L12 Fe3Ge, nickel atom occupying a germanium lattice site, site fraction 1/8 by DFT (r2SCAN) => lattice constant a 3.643 Å, mean distance from the doped site to its 12 nearest neighbours 2.562 Å, change in volume per atom -1.871 %